Relaxed structures from a DFT study of interstitial H in amorphous In-W oxide (In:W = 14:1)

They can include metastable forms and reference structures, such as a clean host or a free molecule. Learned potentials proposed many of the starting structures, and made any amorphous part.

A periodic cell (HIn56O96W4, charge +1), relaxed in r2SCAN:
157
Lattice="12.6069 0 0 0 12.6069 0 0 0 12.6069" pbc="T T T"
In 6.625 3.109 0.178
O 4.477 3.814 0.192
O 1.189 9.481 0.24
O 8.284 1.786 0.42
O 12.079 4.729 0.476
In 1.507 5.323 0.516
O 5.408 1.328 0.588
In 10.881 12.592 0.769
In 7.064 0.003 0.981
O 11.125 2.122 0.952
O 1.74 3.207 1.003
O 9.405 4.378 0.969
O 8.912 8.282 1.049
O 8.974 11.67 0.979
O 2.567 0.597 1.09
In 10.658 6.168 1.066
O 6.701 6.547 1.19
O 5.892 10.832 1.287
O 0.034 11.66 1.309
In 4.837 5.625 1.395
In 3.669 2.247 1.461
In 2.775 8.55 1.48
O 2.893 6.411 1.639
O 12.115 7.609 1.557
In 6.643 8.643 1.687
O 2.829 10.666 1.883
O 6.305 4.04 2.047
In 12.39 9.731 2.092
In 12.518 3.218 2.21
In 9.3 2.271 2.349
In 8.028 5.291 2.383
O 4.713 8.561 2.558
In 1.536 12.324 2.746
O 0.883 5.054 2.756
O 10.432 0.434 2.931
O 7.652 0.662 2.963
O 9.815 6.289 2.983
In 4.556 10.856 3.015
In 8.959 11.477 3.033
O 1.344 8.633 3.14
O 10.474 9.996 3.075
O 0.826 1.62 3.325
O 7.714 9.532 3.264
O 3.771 3.047 3.377
In 9.399 8.222 3.472
O 4.681 5.652 3.646
In 0.234 6.907 3.588
O 10.955 3.052 3.786
O 8.216 3.59 3.761
In 2.693 4.964 3.809
O 3.246 0.01 3.997
O 7.254 6.54 4.028
O 0.258 10.939 3.965
In 5.789 3.826 4.071
In 11.662 1.154 4.471
In 4.324 7.698 4.493
O 11.336 8.133 4.665
O 3.635 9.75 4.731
O 5.798 11.502 4.673
O 2.373 6.865 4.817
In 2.588 1.899 4.872
In 7.271 0.651 5.01
In 1.581 9.7 5.053
In 11.059 10.313 5.126
O 12.357 5.602 5.207
O 8.772 11.369 5.193
O 5.996 2.295 5.334
In 7.148 9.956 5.3
In 9.542 3.495 5.417
O 2.325 3.901 5.541
O 8.704 8.133 5.598
O 6.018 8.157 5.614
O 9.186 1.485 5.752
O 0.601 1.762 5.918
W 7.313 6.545 5.856
In 3.882 11.706 5.879
O 11.396 12.248 5.902
O 8.874 5.493 5.975
In 10.745 6.554 5.955
O 6.037 5.266 6.155
O 1.826 11.334 6.339
In 0.405 3.915 6.351
O 3.619 1.145 6.618
O 0.785 8.632 6.751
In 1.961 6.937 6.867
O 10.984 3.768 6.975
In 0.495 0.046 7.124
O 6.868 0.341 7.053
O 4.035 7.188 7.124
O 10.473 10.102 7.149
In 9.663 12.564 7.128
In 5.574 1.988 7.363
O 7.228 9.97 7.442
O 4.349 10.483 7.472
O 7.233 7.239 7.635
In 8.903 8.728 7.733
O 0.957 5.462 7.822
O 10.58 7.314 7.801
In 5.456 8.722 7.939
In 4.705 5.422 7.97
O 7.193 3.136 8.19
O 4.196 3.424 8.246
O 11.373 0.931 8.307
In 12 9.051 8.295
O 1.071 2.922 8.411
H 1.446 3.817 8.496
In 2.899 1.761 8.597
In 6.654 11.677 8.645
O 1.761 0 8.878
In 11.238 3.036 8.923
O 4.82 0.46 9.013
O 8.741 12.205 9.053
O 8.736 5.171 9.157
In 3.452 11.147 9.224
O 12.054 10.819 9.467
O 3.112 6.036 9.559
W 7.58 3.965 9.735
O 5.906 4.998 9.653
O 9.823 8.856 9.651
O 2.746 9.02 9.705
O 5.585 10.248 9.66
In 10.267 6.581 9.771
O 12.449 7.638 9.801
O 5.101 7.685 9.847
In 0.846 5.745 9.893
In 12.316 0.234 10.078
O 11.449 4.856 10.08
In 10.082 10.871 10.215
O 9.31 2.865 10.269
O 3.328 2.212 10.707
O 6.716 2.321 10.682
W 3.44 7.705 10.717
O 12.099 2.337 10.77
In 3.898 4.343 10.8
O 8.365 7.257 10.849
In 8.476 0.958 10.912
In 4.968 0.888 11.103
O 1.758 4.354 11.191
O 10.416 0.071 11.28
O 8.353 10.22 11.29
O 3.817 11.577 11.307
In 6.477 6.628 11.425
O 6.741 12.297 11.38
O 0.993 0.249 11.602
O 7.4 4.656 11.569
O 1.77 7.035 11.595
In 5.678 10.354 11.72
In 1.405 2.273 11.761
O 10.612 7.148 11.819
In 12.441 8.344 11.797
O 4.466 6.211 11.856
W 9.042 8.667 11.879
In 10.688 3.493 11.961
O 10.739 9.65 12.045
O 6.761 8.639 12.212
O 3.902 8.756 12.163
In 2.111 11.443 12.584

A periodic cell (HIn56O96W4, charge +1), relaxed in HSE06:
157
Lattice="12.6069 0 0 0 12.6069 0 0 0 12.6069" pbc="T T T"
In 6.603 3.116 0.205
O 1.185 9.498 0.231
O 4.447 3.844 0.25
O 8.26 1.809 0.469
O 12.078 4.725 0.498
In 1.491 5.316 0.53
O 5.387 1.354 0.586
O 9.398 4.504 0.846
In 10.876 12.589 0.782
In 7.037 0.021 1.002
O 11.068 2.126 0.997
O 1.705 3.179 0.979
In 10.67 6.208 1.023
O 8.949 8.315 1.009
O 8.966 11.713 0.989
O 2.601 0.559 1.13
O 6.699 6.57 1.211
O 5.88 10.848 1.302
O 0.022 11.656 1.312
In 4.837 5.654 1.413
In 3.633 2.25 1.458
In 2.755 8.546 1.479
O 2.879 6.42 1.613
O 12.115 7.617 1.575
In 6.628 8.659 1.678
O 2.815 10.645 1.887
O 6.324 4.064 2.059
In 12.397 9.725 2.099
In 12.514 3.207 2.22
In 9.291 2.181 2.398
In 8.063 5.273 2.357
O 4.703 8.556 2.555
In 1.538 12.305 2.747
O 0.888 5.045 2.764
O 9.81 6.31 2.938
O 10.437 0.4 2.967
O 7.647 0.624 2.981
In 4.533 10.842 3.02
In 8.95 11.447 3.022
O 10.478 9.991 3.071
O 1.333 8.619 3.155
O 7.722 9.492 3.248
O 0.836 1.598 3.318
O 3.757 3.027 3.376
In 9.418 8.22 3.463
O 4.65 5.636 3.639
In 0.214 6.896 3.592
O 8.312 3.564 3.699
O 11.009 3.009 3.829
In 2.676 4.95 3.825
In 5.75 3.82 4.039
O 7.245 6.43 4.045
O 0.246 10.938 3.973
O 3.23 12.583 4.011
In 11.709 1.12 4.473
In 4.314 7.696 4.481
O 11.332 8.137 4.659
O 3.613 9.73 4.736
O 5.784 11.46 4.664
O 2.392 6.843 4.835
In 2.578 1.869 4.876
In 7.274 0.615 5.016
In 1.564 9.701 5.056
In 11.034 10.333 5.117
O 12.311 5.601 5.209
O 8.754 11.34 5.16
O 6.059 2.317 5.292
In 7.138 9.924 5.278
In 9.571 3.481 5.405
O 2.274 3.862 5.507
O 6.028 8.116 5.567
O 8.708 8.084 5.574
O 9.14 1.494 5.793
O 0.614 1.733 5.93
W 7.307 6.509 5.852
In 10.71 6.579 5.941
In 3.875 11.678 5.886
O 11.389 12.253 5.935
O 8.872 5.46 5.983
O 6.034 5.262 6.19
In 0.39 3.917 6.349
O 1.819 11.323 6.343
O 3.634 1.117 6.596
O 0.793 8.629 6.749
In 1.98 6.959 6.874
O 6.788 0.333 7.022
O 10.998 3.713 6.986
In 0.513 0.038 7.146
O 10.48 10.047 7.114
In 9.71 0.046 7.171
O 4.043 7.188 7.165
In 5.575 2.015 7.298
O 7.217 9.95 7.415
O 4.358 10.476 7.489
O 7.235 7.245 7.614
In 8.897 8.715 7.708
O 1.023 5.45 7.812
O 10.565 7.289 7.804
In 4.683 5.406 7.982
In 5.461 8.712 7.962
O 4.183 3.408 8.089
O 7.186 3.101 8.233
O 11.395 0.952 8.341
In 11.985 9.049 8.271
O 1.093 2.925 8.438
H 1.464 3.822 8.468
In 2.927 1.772 8.579
In 6.653 11.671 8.595
O 1.789 0.014 8.875
O 4.81 0.462 9.031
In 11.251 3.055 8.951
O 8.732 12.223 9.026
O 8.686 5.16 9.214
In 3.486 11.175 9.233
O 12.025 10.858 9.41
O 3.135 6.038 9.588
O 9.809 8.869 9.621
O 5.844 4.924 9.655
O 2.788 9.03 9.722
O 5.619 10.276 9.664
W 7.537 3.947 9.764
In 10.248 6.572 9.762
O 12.489 7.674 9.765
In 0.862 5.771 9.874
O 5.12 7.69 9.871
O 11.472 4.888 10.047
In 12.317 0.235 10.106
In 10.069 10.884 10.176
O 9.296 2.872 10.309
O 3.361 2.273 10.689
O 6.728 2.314 10.722
W 3.457 7.721 10.731
O 12.075 2.353 10.803
In 3.902 4.393 10.867
O 8.385 7.266 10.874
In 8.477 0.968 10.957
In 4.975 0.902 11.101
O 1.755 4.393 11.202
O 10.411 0.065 11.286
O 8.376 10.232 11.286
O 3.832 11.584 11.316
O 6.749 12.32 11.426
In 6.5 6.66 11.472
O 1.037 0.286 11.589
O 7.313 4.662 11.579
O 1.782 7.055 11.577
In 1.406 2.322 11.701
In 12.469 8.382 11.744
In 5.705 10.382 11.718
O 10.655 7.19 11.778
O 4.495 6.237 11.879
W 9.079 8.691 11.858
In 10.662 3.499 11.998
O 10.762 9.669 11.992
O 6.773 8.673 12.22
O 3.9 8.757 12.173
In 2.127 11.459 12.589

A periodic cell (HIn56O96W4, charge -1), relaxed in r2SCAN:
157
Lattice="12.6069 0 0 0 12.6069 0 0 0 12.6069" pbc="T T T"
In 2.146 11.409 0.006
In 6.66 3.117 0.166
O 4.487 3.816 0.161
O 1.093 9.51 0.294
O 8.285 1.745 0.412
O 12.056 4.678 0.481
In 1.493 5.342 0.522
O 5.419 1.345 0.56
In 10.893 12.573 0.794
O 11.133 2.087 0.936
O 1.758 3.165 0.94
O 9.341 4.288 0.984
In 10.598 6.086 1.034
O 8.832 8.252 1.039
O 8.983 11.636 0.974
In 7.06 12.58 0.968
O 2.618 0.524 1.182
O 6.658 6.508 1.166
O 5.875 10.828 1.306
In 4.828 5.581 1.415
O 0.018 11.653 1.375
In 3.677 2.221 1.458
O 12.073 7.536 1.511
In 2.747 8.487 1.454
O 2.928 6.351 1.718
In 6.644 8.61 1.699
O 2.783 10.596 1.936
O 6.287 3.995 2.06
In 12.393 9.681 2.106
In 12.545 3.166 2.189
In 9.29 2.246 2.331
In 7.994 5.281 2.393
O 4.719 8.536 2.582
O 0.939 5.003 2.703
In 1.508 12.275 2.795
O 10.434 0.377 2.938
O 7.685 0.643 2.931
O 9.824 6.245 2.935
In 4.535 10.81 3.029
In 8.992 11.385 3.016
O 1.303 8.469 3.144
O 10.488 9.868 3.148
O 7.728 9.52 3.264
O 0.795 1.586 3.37
O 3.769 3.031 3.374
In 0.081 6.788 3.538
In 9.386 8.117 3.605
O 10.907 3.016 3.675
O 4.715 5.613 3.697
O 8.178 3.614 3.803
In 2.693 5.008 3.87
O 7.358 6.66 3.992
O 0.267 10.808 3.985
O 3.224 12.563 4.017
In 5.813 3.762 4.116
In 11.583 1.165 4.519
In 4.344 7.656 4.519
O 3.605 9.699 4.74
O 5.77 11.48 4.702
O 11.35 7.982 4.813
In 2.613 1.861 4.865
O 12.208 5.259 4.935
In 7.374 0.606 4.978
O 2.41 6.864 5.007
In 1.559 9.53 5.064
In 11.101 10.227 5.185
O 8.761 11.376 5.177
O 5.999 2.141 5.3
In 9.63 3.596 5.346
In 7.128 9.952 5.312
O 2.4 3.861 5.569
O 6.014 8.15 5.636
O 8.64 8.276 5.632
O 9.342 1.529 5.674
W 7.442 6.583 5.846
O 9.025 5.627 5.925
In 3.805 11.611 5.89
O 11.384 12.207 5.902
O 0.609 1.755 5.966
O 6.222 5.199 6.037
In 11.202 6.347 6.288
O 1.758 11.237 6.326
In 0.502 3.902 6.421
O 3.561 1.032 6.629
O 0.792 8.631 6.859
O 10.988 3.839 6.97
O 7.165 0.259 7.072
In 0.491 12.602 7.113
In 9.625 12.583 7.128
O 4.197 7.045 7.186
In 2.116 7.058 7.154
O 10.514 10.087 7.201
In 5.652 1.739 7.341
O 0.491 5.806 7.508
O 7.21 9.948 7.481
O 4.238 10.38 7.498
O 7.272 7.198 7.622
In 4.913 5.204 7.796
In 8.917 8.753 7.753
O 4.37 3.24 7.891
O 10.513 7.327 7.863
In 5.448 8.693 7.976
O 7.242 3.042 8.204
O 11.371 0.888 8.31
In 2.714 2.065 8.427
In 12.007 9.002 8.409
O 0.976 3.297 8.475
O 1.77 0.166 8.846
In 6.772 11.624 8.758
In 11.31 2.982 8.876
O 5.017 0.359 8.973
O 8.819 5.099 9.101
O 8.819 12.174 9.124
H 3.484 4.947 9.185
In 3.487 11.279 9.22
O 2.366 6.826 9.367
O 6.073 5.082 9.531
O 12.099 10.79 9.537
In 0.731 5.448 9.607
W 7.616 3.948 9.704
O 9.8 8.87 9.686
O 5.6 10.213 9.685
In 10.233 6.553 9.81
O 12.34 7.51 9.893
O 4.874 7.716 9.857
O 2.635 9.39 9.958
In 12.373 0.208 10.088
O 11.37 4.776 10.095
O 9.329 2.819 10.306
In 10.131 10.845 10.313
O 3.332 2.235 10.568
O 6.714 2.329 10.686
W 3.22 7.864 10.725
O 12.145 2.298 10.754
In 3.858 4.372 10.829
O 8.26 7.267 10.774
In 8.499 0.934 10.932
In 5.003 0.936 11.045
O 1.727 4.454 11.187
O 10.466 0.066 11.314
In 6.356 6.639 11.342
O 8.333 10.215 11.318
O 3.844 11.694 11.319
O 6.754 12.29 11.374
O 7.374 4.668 11.537
O 1.048 0.241 11.631
In 1.446 2.289 11.678
O 4.323 6.257 11.777
O 10.479 7.093 11.842
In 5.566 10.329 11.753
In 10.701 3.432 11.937
O 1.792 7.169 11.886
In 12.397 8.256 11.862
W 8.959 8.629 11.87
O 10.698 9.583 12.084
O 6.71 8.618 12.205
O 3.862 8.894 12.235

A periodic cell (HIn56O96W4, charge -1), relaxed in HSE06:
157
Lattice="12.6069 0 0 0 12.6069 0 0 0 12.6069" pbc="T T T"
In 2.159 11.418 0.005
In 6.638 3.112 0.183
O 4.463 3.834 0.185
O 1.086 9.529 0.297
O 8.261 1.757 0.457
O 12.059 4.681 0.488
In 1.492 5.34 0.517
O 5.397 1.357 0.563
In 10.876 12.575 0.806
O 1.737 3.151 0.918
O 11.113 2.087 0.951
O 9.357 4.33 0.951
In 10.603 6.101 1.01
O 8.838 8.277 1
O 8.975 11.66 0.992
In 7.04 12.589 0.991
O 2.619 0.511 1.193
O 6.649 6.521 1.18
O 5.863 10.836 1.31
In 3.651 2.222 1.45
In 4.827 5.592 1.42
In 2.735 8.488 1.448
O 12.595 11.649 1.399
O 12.066 7.551 1.514
O 2.926 6.359 1.692
In 6.642 8.619 1.685
O 2.778 10.59 1.935
O 6.295 4.009 2.062
In 12.399 9.68 2.124
In 12.545 3.162 2.185
In 9.288 2.23 2.354
In 8.006 5.278 2.375
O 4.719 8.539 2.579
O 0.947 5 2.7
In 1.505 12.268 2.787
O 7.667 0.617 2.948
O 9.807 6.277 2.894
O 10.416 0.382 2.958
In 4.523 10.787 3.032
In 8.981 11.379 3.019
O 1.298 8.458 3.154
O 10.487 9.875 3.161
O 7.733 9.495 3.251
O 0.789 1.572 3.351
O 3.764 3.006 3.366
In 0.068 6.784 3.52
In 9.398 8.121 3.615
O 10.931 3 3.691
O 4.698 5.59 3.682
O 8.223 3.602 3.763
In 2.686 5.002 3.878
O 7.354 6.617 4
O 0.262 10.799 4.002
O 3.193 12.546 4.031
In 5.793 3.746 4.089
In 11.606 1.154 4.508
In 4.35 7.653 4.499
O 3.584 9.685 4.743
O 5.748 11.446 4.697
O 11.354 7.971 4.799
In 2.61 1.842 4.864
O 12.235 5.279 4.944
In 7.359 0.591 4.981
O 2.46 6.844 5.021
In 1.549 9.524 5.076
In 11.09 10.255 5.178
O 8.733 11.368 5.162
O 6.024 2.16 5.295
In 9.643 3.594 5.338
In 7.121 9.93 5.296
O 2.373 3.83 5.536
O 6.011 8.128 5.615
O 8.632 8.258 5.613
O 9.297 1.552 5.692
W 7.443 6.56 5.837
O 0.611 1.732 5.949
O 9.022 5.61 5.919
In 3.784 11.596 5.892
O 11.355 12.23 5.926
O 6.226 5.196 6.046
In 11.223 6.359 6.281
O 1.74 11.228 6.337
In 0.509 3.893 6.42
O 3.573 1.022 6.621
O 0.82 8.608 6.864
O 11.011 3.814 6.959
In 0.492 0 7.12
O 7.137 0.272 7.062
In 9.629 0.076 7.154
In 2.144 7.046 7.156
O 4.214 7.036 7.235
O 10.55 10.015 7.162
In 5.649 1.756 7.33
O 0.534 5.788 7.517
O 7.209 9.929 7.465
O 4.252 10.395 7.507
O 7.283 7.198 7.596
In 8.928 8.735 7.72
In 4.942 5.201 7.816
O 4.358 3.25 7.851
O 10.517 7.293 7.863
In 5.452 8.697 7.977
O 11.382 0.912 8.329
O 7.235 3.032 8.256
In 2.733 2.057 8.43
In 12.014 9 8.391
O 0.99 3.261 8.457
In 6.771 11.623 8.713
O 1.782 0.166 8.838
In 11.379 3.003 8.877
O 5.027 0.372 8.981
O 8.809 12.191 9.103
H 3.496 4.917 9.201
O 8.819 5.077 9.156
In 3.508 11.29 9.226
O 2.385 6.837 9.383
O 6.089 5.085 9.537
O 12.066 10.815 9.489
In 0.738 5.502 9.622
W 7.611 3.939 9.743
O 9.779 8.873 9.652
O 5.619 10.242 9.684
In 10.233 6.552 9.806
O 12.345 7.541 9.887
O 4.877 7.748 9.871
O 2.658 9.397 9.968
In 12.361 0.203 10.102
O 11.395 4.788 10.077
In 10.113 10.845 10.278
O 9.306 2.822 10.37
O 3.337 2.242 10.574
O 6.71 2.328 10.719
W 3.235 7.879 10.73
O 12.137 2.298 10.767
O 8.266 7.266 10.791
In 3.845 4.387 10.853
In 5.012 0.937 11.047
In 8.493 0.936 10.972
O 1.719 4.466 11.182
O 10.453 0.049 11.319
O 8.34 10.214 11.308
O 3.853 11.695 11.32
In 6.364 6.646 11.358
O 6.761 12.305 11.415
O 1.06 0.243 11.62
O 7.327 4.666 11.56
In 1.443 2.296 11.652
In 5.582 10.339 11.748
O 4.335 6.269 11.767
O 10.495 7.106 11.825
O 1.789 7.179 11.882
In 12.405 8.275 11.855
W 8.972 8.638 11.85
In 10.695 3.433 11.954
O 10.7 9.581 12.033
O 6.708 8.63 12.202
O 3.856 8.894 12.241

A periodic cell (HIn56O96W4, charge -1), relaxed in r2SCAN:
157
Lattice="12.6069 0 0 0 12.6069 0 0 0 12.6069" pbc="T T T"
O 4.537 3.762 0.098
In 2.097 11.413 0.059
In 6.682 3.071 0.186
O 1.122 9.477 0.288
O 8.313 1.712 0.399
O 12.061 4.666 0.4
In 1.517 5.287 0.429
O 5.436 1.304 0.636
In 10.908 12.526 0.806
O 11.164 2.051 0.911
O 1.761 3.148 0.945
In 10.563 6.062 0.919
O 9.348 4.251 0.96
O 8.864 8.257 0.99
In 7.112 12.552 1.025
O 6.704 6.49 1.128
O 9.012 11.59 1.079
O 2.612 0.506 1.241
In 4.869 5.542 1.321
O 5.902 10.8 1.275
O 12.021 7.556 1.41
In 2.743 8.439 1.422
In 3.68 2.217 1.455
O 0.016 11.597 1.471
O 2.95 6.281 1.639
In 6.714 8.604 1.653
O 2.805 10.559 1.931
O 6.323 3.982 2.053
In 12.555 3.12 2.172
In 12.466 9.626 2.2
In 9.301 2.25 2.347
In 8.011 5.289 2.41
O 4.755 8.517 2.453
O 0.915 4.977 2.64
O 9.845 6.28 2.841
O 10.466 0.432 2.946
In 1.516 12.236 2.879
O 7.703 0.706 2.978
In 4.577 10.807 2.969
O 1.331 8.277 3.12
In 9.062 11.449 3.153
O 3.744 3.089 3.348
O 7.729 9.552 3.263
O 10.556 9.95 3.269
O 0.789 1.574 3.393
In 12.513 6.682 3.35
O 4.748 5.629 3.597
In 9.38 8.164 3.57
O 10.944 3.058 3.665
O 8.215 3.625 3.817
In 2.694 5.092 3.766
O 7.361 6.757 3.957
O 3.206 0.058 4.079
In 5.818 3.795 4.107
O 0.542 10.634 4.071
In 4.507 7.67 4.348
In 11.569 1.201 4.566
O 11.281 7.916 4.6
O 5.778 11.528 4.624
O 3.733 9.74 4.664
In 2.601 1.965 4.864
In 7.313 0.699 5.036
O 12.26 5.316 4.976
O 2.623 6.924 5.012
In 1.801 9.259 5.211
In 7.078 9.963 5.309
In 11.418 10.052 5.289
O 8.61 11.493 5.256
O 5.888 2.227 5.375
In 9.706 3.638 5.352
O 2.394 3.99 5.538
O 8.594 8.313 5.609
O 9.428 1.523 5.692
W 7.541 6.558 5.829
O 5.89 8.125 5.799
In 3.824 11.694 5.834
O 11.501 12.124 5.82
O 6.314 5.163 5.91
O 9.06 5.617 5.87
O 0.657 1.742 5.992
In 11.748 6.748 6.314
In 0.487 3.909 6.407
O 1.901 11.066 6.538
O 0.201 8.737 6.566
O 3.509 1.22 6.713
O 11.043 3.751 6.972
O 6.996 0.42 7.1
In 2.78 6.337 7.062
In 9.696 12.428 7.053
In 0.569 12.532 7.072
O 10.391 10.195 7.21
O 3.226 8.426 7.251
In 5.496 1.867 7.459
O 0.781 5.878 7.475
O 7.199 9.923 7.479
O 4.618 10.849 7.499
O 7.334 7.101 7.602
In 8.897 8.731 7.726
In 5.128 5.22 7.768
O 10.519 7.299 7.797
In 5.347 8.831 7.909
H 2.723 8.796 7.998
O 7.043 3.213 8.19
O 11.418 0.792 8.279
O 0.949 3.318 8.468
O 4.216 3.406 8.515
In 11.921 9.035 8.469
In 2.622 2.028 8.554
In 6.628 11.659 8.615
In 11.333 2.914 8.841
O 1.734 0.114 8.902
O 4.941 0.458 9.082
O 8.762 5.09 9.129
O 8.74 12.169 9.07
In 3.482 11.319 9.222
O 2.746 6.288 9.478
In 0.775 5.432 9.591
O 9.836 8.865 9.633
O 12.094 10.757 9.601
O 5.974 5.052 9.68
In 10.253 6.51 9.732
O 4.944 7.693 9.729
O 5.534 10.242 9.691
W 7.624 3.901 9.763
O 12.429 7.489 9.835
O 2.649 9.176 9.781
O 11.393 4.752 10.023
In 12.352 0.172 10.096
O 9.295 2.774 10.247
In 10.067 10.872 10.235
O 3.268 2.125 10.704
O 6.716 2.292 10.694
O 12.125 2.268 10.73
In 3.938 4.279 10.669
O 8.294 7.268 10.724
W 3.3 7.73 10.673
In 8.451 0.872 10.904
In 4.969 0.889 11.149
O 1.813 4.355 11.121
O 10.421 0.041 11.317
In 6.401 6.627 11.296
O 8.332 10.209 11.286
O 3.779 11.617 11.344
O 7.441 4.636 11.545
O 6.727 12.263 11.452
O 0.919 0.208 11.729
In 1.404 2.242 11.724
O 4.381 6.172 11.709
O 10.51 7.086 11.747
In 5.588 10.318 11.742
O 1.783 7.108 11.79
In 12.421 8.251 11.829
W 8.997 8.631 11.819
In 10.687 3.376 11.919
O 10.706 9.572 12.012
O 6.72 8.598 12.16
O 3.884 8.752 12.153

A periodic cell (HIn56O96W4, charge -1), relaxed in HSE06:
157
Lattice="12.6069 0 0 0 12.6069 0 0 0 12.6069" pbc="T T T"
O 4.525 3.773 0.135
In 2.109 11.421 0.055
In 6.67 3.068 0.219
O 1.115 9.494 0.284
O 12.068 4.676 0.388
In 1.526 5.283 0.412
O 8.297 1.721 0.452
O 5.424 1.311 0.645
In 10.891 12.535 0.826
O 11.154 2.056 0.932
O 1.745 3.141 0.92
O 9.368 4.284 0.943
In 10.573 6.073 0.912
O 8.86 8.266 0.954
In 7.103 12.555 1.05
O 9.011 11.607 1.099
O 2.608 0.502 1.24
O 6.693 6.494 1.151
In 4.868 5.55 1.335
O 5.905 10.797 1.276
O 12.013 7.571 1.416
In 2.733 8.44 1.409
In 3.663 2.213 1.454
O 0.001 11.605 1.465
O 2.95 6.287 1.614
In 6.712 8.599 1.643
O 2.813 10.559 1.92
O 6.327 3.994 2.077
In 12.562 3.119 2.172
In 12.462 9.636 2.19
In 9.304 2.238 2.372
In 8.022 5.28 2.41
O 4.757 8.514 2.464
O 0.919 4.98 2.63
O 9.818 6.312 2.813
In 1.524 12.233 2.865
O 10.453 0.434 2.965
O 7.694 0.67 2.998
In 4.578 10.767 2.966
O 1.331 8.293 3.107
In 9.058 11.443 3.161
O 3.738 3.069 3.343
In 12.537 6.699 3.344
O 7.734 9.516 3.257
O 10.551 9.95 3.277
O 0.789 1.562 3.375
O 4.715 5.618 3.598
In 9.391 8.163 3.593
O 10.976 3.041 3.692
O 8.265 3.6 3.785
In 2.677 5.083 3.774
O 7.342 6.7 3.983
O 0.524 10.64 4.047
O 3.188 0.054 4.088
In 5.78 3.793 4.103
In 4.488 7.665 4.351
In 11.597 1.188 4.556
O 11.299 7.924 4.598
O 5.759 11.482 4.616
O 3.71 9.727 4.662
In 2.597 1.948 4.864
In 7.314 0.687 5.042
O 12.309 5.361 4.982
O 2.618 6.916 5.009
In 1.78 9.298 5.195
O 8.593 11.475 5.25
In 7.073 9.937 5.295
In 11.418 10.065 5.279
O 5.931 2.249 5.377
In 9.703 3.596 5.361
O 2.38 3.962 5.511
O 8.576 8.273 5.598
O 9.4 1.501 5.713
W 7.514 6.518 5.835
O 5.872 8.112 5.796
In 3.822 11.686 5.83
O 11.507 12.133 5.829
O 6.264 5.154 5.942
O 8.996 5.544 5.889
O 0.663 1.736 5.976
In 11.799 6.785 6.316
In 0.497 3.917 6.393
O 1.884 11.098 6.486
O 0.203 8.766 6.571
O 3.53 1.225 6.706
O 11.069 3.712 6.95
In 9.712 12.422 7.047
O 6.949 0.397 7.076
In 2.775 6.376 7.063
In 0.579 12.551 7.078
O 10.373 10.184 7.171
O 3.225 8.443 7.267
In 5.51 1.871 7.454
O 0.796 5.875 7.478
O 7.184 9.909 7.462
O 4.588 10.853 7.51
O 7.342 7.096 7.588
In 8.887 8.714 7.694
In 5.084 5.228 7.786
O 10.524 7.287 7.778
In 5.333 8.851 7.904
H 2.73 8.807 8.018
O 11.445 0.808 8.29
O 7.088 3.148 8.258
O 0.979 3.305 8.447
In 2.647 2.027 8.544
O 4.241 3.39 8.503
In 11.88 9.051 8.463
In 6.637 11.655 8.594
In 11.408 2.926 8.831
O 1.762 0.118 8.887
O 4.968 0.461 9.097
O 8.738 12.183 9.058
O 8.758 5.077 9.184
In 3.512 11.35 9.243
O 2.716 6.351 9.479
In 0.787 5.471 9.594
O 9.816 8.876 9.591
O 12.043 10.789 9.559
O 5.975 5.038 9.664
In 10.264 6.51 9.716
O 4.936 7.711 9.722
O 5.554 10.266 9.692
W 7.619 3.895 9.8
O 12.419 7.524 9.825
O 2.668 9.194 9.799
O 11.426 4.768 9.973
In 12.341 0.172 10.107
In 10.039 10.877 10.229
O 9.277 2.792 10.333
O 3.293 2.135 10.705
O 6.712 2.294 10.746
O 12.124 2.276 10.741
In 3.963 4.264 10.7
O 8.295 7.267 10.729
W 3.308 7.746 10.665
In 8.452 0.883 10.94
O 1.837 4.364 11.099
In 4.991 0.889 11.159
O 10.412 0.034 11.33
In 6.403 6.628 11.3
O 8.335 10.194 11.288
O 3.803 11.619 11.357
O 6.749 12.274 11.488
O 7.379 4.638 11.571
O 0.966 0.215 11.684
In 1.416 2.253 11.694
O 4.389 6.167 11.68
O 10.515 7.08 11.732
In 5.616 10.325 11.739
O 1.772 7.112 11.79
In 12.43 8.251 11.825
W 9.008 8.623 11.804
In 10.688 3.374 11.943
O 10.707 9.552 11.968
O 6.709 8.593 12.158
O 3.876 8.736 12.159
